{"formula": "tetragonal Pb₄GeS₅", "sg": "I4", "case": "-2.4% (001) biaxial strain", "xc": "HSE", "theoretical lowest direct bandgap [eV]": 1.001, "median of the energy distribution of optical transitions [eV]": 3.413}
{"formula": "monoclinic Nb₂La₂O₇", "sg": "C2/m", "xc": "r²SCAN", "mass density [g/cc]": 4.990, "mean nearest-neighbour distance [angstrom]": 2.021, "lattice parameter a [angstrom]": 6.922, "lattice constant b [angstrom]": 10.42, "unit cell dimension c [angstrom]": 5.417, "β angle of the conventional unit cell [°]": 101.3}
{"formula": "orthorhombic AgTiLaN", "sg": "Cmcm", "xc": "PBEsol+DMFT", "theoretical electronic band gap [eV]": 0.00}
{"formula": "orthorhombic Al₂Ru₂Co", "sg": "Imm2", "xc": "PET-OMat-S (machine-learned potential)", "lowest zone-centre optic mode frequency (negative when imaginary) [1/cm]": 132.4}